First-principles data

Formula, Symmetry, System, Method, Remark, Result
amorphous In-Ga-Zn oxide (In:Ga:Zn = 3:1:1), -, "O atom (bonded to 1 In and 2 Ga; 3.02 Å from the defect) at an O vacancy (charge 0; the missing O was bonded to 3 In and 1 Zn; nearest metals In at 1.8 Å, In at 2.1 Å, Zn at 2.4 Å, In at 2.4 Å and Ga at 2.9 Å)", HSE06 on r2SCAN geometries, such values missed their lab check; a learned potential made the glass, nuclear quadrupole coupling constant C_Q of ¹⁷O 4.98 MHz
bare alpha-Fe2O3(01-12), -, "reaction Fe(OCH3)2* + CH3OH(g) → Fe(OCH3)3* + H* (on O) at a top Fe atom (originally bonded to 5 O), A = 1.35 nm² per surface cell", HSE06-D3(BJ)//r2SCAN+rVV10, not checked against measurements, ΔE of ligand uptake -1.49 eV
IrSi, Pnma, "lithium diffusion by exchange with a vacancy, at a Si lattice site with a paired Si vacancy, cell axes ordered b < a < c", r2SCAN meta-GGA, this method missed its lab check, activation energy of diffusion at a fixed vacancy concentration 0.64 eV
reaction Mo(cyclo[CCHCHCHCH])* → Mo* + cyclo[CCHCHCHCH]* on Mo/Si-terminated tetragonal MoSi2(110), -, -, harmonic transition-state theory on rev-vdW-DF2, this method missed its lab check on barriers; DFT didn't follow the whole path, log10 of the rate constant of the forward reaction in s⁻¹ at 200 °C -7.9; log10 of the rate constant of the forward reaction in s⁻¹ at 300 °C -4.4; log10 of the rate constant of the forward reaction in s⁻¹ at 400 °C -1.9; base-10 logarithm of the per-site reverse rate constant in s⁻¹ at 300 °C and unit coverages 8.0
beta-Si3N4, -, "As(Si), 1×10²⁰ cm⁻³ defects in the -3 charge state, As displaced on relaxation into an interstitial–vacancy-like pair, without phonon–carrier scattering", PBEsol (partly with r2SCAN force constants) + T-matrix and Boltzmann transport, the same calculation in r2SCAN missed its lab check on dopants that give free carriers; the defect's scattering is probably a little low; this method makes the pure crystal's conductivity far too high, average phonon-defect scattering rate at 2 THz 5.3 ns⁻¹; average phonon-defect scattering rate at 3 THz 140 ns⁻¹; average phonon-defect scattering rate at 4 THz 130 ns⁻¹; average phonon-defect scattering rate at 6 THz 220 ns⁻¹; average phonon-defect scattering rate at 8 THz 240 ns⁻¹; average phonon-defect scattering rate at 12 THz 200 ns⁻¹
amorphous InGaZnO_x (In/Ga/Zn molar ratio 10/1/1), -, metal atom (of those within 4 Å) whose 1s level changes most at interstitial H (charge +1), LAK ΔSCF on r2SCAN geometries, not checked against measurements; a learned potential made the glass; some sites aren't minima in HSE06; some sites include a lasting rearrangement of the glass, 1-standard-deviation spread of the In 3d XPS chemical shift over the 22 sites at which that atom is indium 0.28 eV
"W(110), with half a layer of O in threefold hollows (2×1)", -, "reaction H2O → OH* + H* (dissociative adsorption), 1.13 nm² cell", RPBE//r2SCAN+rVV10, r2SCAN+rVV10 missed its lab check on barriers, Ea from the adsorbed state 0.40 eV; ΔETS with reactants at infinite separation as reference 0.27 eV; reverse activation barrier Ea(rev) 0.20 eV
alpha-Ga2O3, R-3c, "interstitial Mg, charge +2, no free-carrier scattering, 1e20 defects/cm³, averaged over directions", PBEsol (partly with r2SCAN force constants) + T-matrix and Boltzmann transport, the same calculation in r2SCAN missed its lab check on dopants that give free carriers; the defect's scattering is probably a little low, lattice thermal conductivity κL at 300 K for a boundary mean free path of 20 nm 4.86 W m⁻¹ K⁻¹; lattice thermal conductivity κL at 300 K for a boundary mean free path of 100 nm 7.10 W m⁻¹ K⁻¹; lattice thermal conductivity κL at 300 K for a boundary mean free path of 1000 nm 10.3 W m⁻¹ K⁻¹